First-principles data

Compound & Symmetry & Case & Method & Remark & Result \\
\hline
gas-phase abstraction Mo(N(CH3)2)4 + OH → Mo(CH3NCH2)(N(CH3)2)3 + H2O & - & - & transition-state theory with Eckart tunneling on ωB97M-V//ωB97X-D3(BJ) & not checked against measurements; in ωB97M-V at 300 °C it's limited by collisions, so only an upper bound; spin-contaminated; part of the path wasn't followed, so the barrier may be higher; overstated, as the saddle lies below the reactants & common logarithm of the limiting high-pressure reaction probability per collision at 100 °C 0.0; common logarithm of the limiting high-pressure reaction probability per collision at 200 °C 0.0; common logarithm of the limiting high-pressure reaction probability per collision at 300 °C 0.0; common logarithm of the limiting high-pressure reaction probability per collision at 400 °C 0.0 \\
amorphous InGaZnO₄ & - & O atom (bonded to 1 Ga and 3 Zn; 3.76 Å from the defect) at an O vacancy (charge 0; the missing O was bonded to 1 In, 1 Ga and 2 Zn; nearest metals Ga at 1.5 Å, Zn at 1.7 Å, In at 2.3 Å, Zn at 2.6 Å and Zn at 3.3 Å) & HSE06 on r²SCAN geometries & such values missed their lab check; a learned potential made the glass & ¹⁷O quadrupole coupling constant (C_Q) 2.40 MHz \\
gaseous AlMe3(PH3) & - & name: trimethyl(phosphine)aluminium & CCSD(T)//ωB97X-D3(BJ) & not checked against measurements; the ion is at best metastable; a dipole-bound anion wouldn't show in this basis & EA_ad -0.19 eV \\
W-substituted InGaZnO₄ (R3m, 11.1% of the Zn sublattice, 1.4×10²¹ cm⁻³) & - & crystalline, separate Ga and Zn layers, periodic dopants (q = 0, site sym. m), undoped r2SCAN cell, w/o SOC & TASK on r²SCAN geometries & not checked against measurements & E_F − E_CBM of the pure host at equal electron concentration with a homogeneous compensating background charge 1.813 eV \\
Hf–O bond cleavage by F⁻ in the hafnium silicate cluster model HfF₃-OSi(OH)₃ in aqueous solution & - & 1 M etchant, 3 more waters treated explicitly, bond from the metal to the incoming group forms first & r²SCAN-D4/SMD//B3LYP-D4 & this method missed its lab check; includes the metal's uptake of water; the metal may hold too few waters; forms with a further bridge, which can be much lower, were left out & ΔG(separated reactants → reactant complex) at 25 °C -102.3 kJ/mol; ΔG of TS1 for Hf-F bond formation at 25 °C with respect to the separate reactants -65.2 kJ/mol; ΔG(INT1) at 25 °C relative to separated reactants (scissile bond intact, incoming non-water ligand coordinated to the metal) -122.9 kJ/mol; ΔG‡ of TS2 (2 H transfers) measured from the separated reactants at 25 °C -97.4 kJ/mol; free energy of intermediate 2, with the bond unbroken and a new non-aqua ligand on the metal centre, relative to the isolated reactants at 25 °C -99.0 kJ/mol; G(product complex) − G(separated reactants) at 25 °C -104.9 kJ/mol \\
amorphous Si3N4 with 4.3 NH2 and 4.3 NH per nm², carrying the product of Ru(dmbd)(CO)3 → Ru(dmbd)(CO)2* + CO & - & H2 adsorbed, 1.16 nm² cell, gas at 10 Pa & transition-state theory on ωB97M-V//r²SCAN+rVV10 & not checked against measurements; one patch of a glass that a learned potential made; the slab has a lower form & log10 of the equilibrium site occupancy (fraction of sites) by the intact molecule at 250 °C, neglecting reactions -7.8 \\
bcc Mo(001) / Si-terminated fluorite CoSi2(001) junction & - & layers listed bottom to top, 13:9 commensurate supercell, up to 0.4% strain, close-packed directions misaligned by 34° between successive crystals & DFT (r2SCAN) & this method missed its lab check; an idealized interface; it has moments that may be an artifact & work of adhesion between the lower Mo and the upper CoSi₂ 4.39 J m-2 \\
gas-phase reaction WH6 + NH3 → WH5(NH2) + H2 & - & - & PBE0-D3(BJ) & not checked against measurements & reaction enthalpy ΔH_r at T = 298 K -105.1 kJ/mol; entropy of reaction at 298 K and 1 bar -21 J/(mol K) \\
tetragonal (P42/nmc) Hf0.5Zr0.5O2 with Ca on 3.12% of the cation sites and compensating vacancies on 1.56% of the O sites & - & clamped to the polar phase's (001) plane at -2% biaxial strain, in its own lowest orientation, one quasi-random Zr16Hf15CaO63 cell & DFT (r2SCAN) & not checked against measurements & mean optical dielectric constant 4.85 \\
gaseous PH2Br & - & name: bromophosphine & CCSD(T)//ωB97X-D3(BJ) & - & ionization energy without geometry relaxation 10.00 eV \\
SiO₂(101) (α-cristobalite, single SiOH: 4.9 nm⁻²) & - & C atom (bonded to 3 H and C; one of 5 alike) of intact adsorbed Nb(OEt)5, coverage 0.61 × 10¹⁴ cm⁻² & PBEsol ΔSCF on r²SCAN+rVV10 geometries & its lab check passed, but had no case like this & carbon 1s ionisation energy referred to the adsorbate-free surface's vacuum level after calibration against a single measured line 289.75 eV \\
a-In–Ga–Zn–O with cation ratio In:Ga:Zn = 1:2:1 & - & H atom (neighbours Ga at 1.60 Å (which has 3 O), Ga at 2.20 Å (3 O), In at 2.23 Å (4 O); nearest O at 2.65 and 2.69 Å) at an O vacancy holding one H (charge 0; as H on metal; the missing O was bonded to 1 In, 2 Ga and 1 Zn; nearest metals Ga at 1.7 Å, In at 1.8 Å, Ga at 2.1 Å, Zn at 2.6 Å and Zn at 3.6 Å) & DFT (r2SCAN) & a learned potential made the glass; this form is never the stable one in HSE06 & atomic s spin population ρ_s in the PAW sphere 0.031 electrons \\
bilayer of a-Al₂O₃ on top of a-Si₃N₄ & - & N atom (bonded to 2 Si at 1.71 to 1.73 Å and 1 Al at 1.89 Å; 0.2 Å into the amorphous Al2O3 from the interface) in a stack & PBEsol ΔSCF on HSE06 geometries & atoms' shifts narrowly missed their lab check; one small model of the interface; the band offset between the layers probably has the wrong sign & E_B − ⟨E_B⟩ for N 1s (average taken inside the amorphous Si₃N₄) -0.37 eV; initial-state contribution to the N 1s core-level shift relative to the mean line inside the amorphous Si₃N₄ -0.30 eV; electronic relaxation contribution to the N 1s BE shift from the average over interior nitrogen atoms of the amorphous Si₃N₄ -0.07 eV \\
aqueous ligand substitution [MoO₃(OH)]⁻ + C₂H₅NO₂ → [MoO₃(C₂H₄NO₂)]⁻ + H₂O & - & ligand, in any protonation state: acetohydroxamate & ωB97M-V/C-PCM//B3LYP-D4 with no outer waters & not checked against measurements, and ωB97M-V/SMD's mean absolute error on binding constants is 8.1 log units & logarithmic equilibrium constant log K at 25 °C 1.9 \\
C40 VSi2 & P6222 & (10-10) top surface, current along [-12-10], single crystal with fully diffuse surfaces & r²SCAN + a Boltzmann size-effect model & not checked against measurements; its bulk resistivity comes from a calculation that missed its lab check & line resistivity at 295 K (5 nm CD, aspect ratio 1) 99.9 μΩ cm; line resistivity at 295 K (10 nm CD, aspect ratio 1) 84.7 μΩ cm; line resistivity at 295 K (20 nm CD, aspect ratio 1) 77.0 μΩ cm \\
ZrHfO₄ & Pc & Nᵢ center, polar orthorhombic phase, Hf and Zr in alternate (001) planes, charge 0, spin 1/2, about C1 symmetry, nucleus: N with 1 O at 1.34 Å, 1 Hf at 2.11 Å and 2 Zr at 2.12 to 2.89 Å, part of the defect and with the most spin & hybrid DFT (HSE06) & - & ¹⁴N Fermi contact hyperfine constant 25.4 MHz; ¹⁴N anisotropic hyperfine constant b (A∥ = a + 2b) 37.3 MHz; ¹⁴N quadrupole coupling constant e²qQ/h -6.17 MHz; electric field gradient asymmetry parameter 0.57; atomic spin population (Voronoi partitioning) 0.696 electrons; s contribution to the site's PAW-sphere spin magnetisation 0.018 electrons \\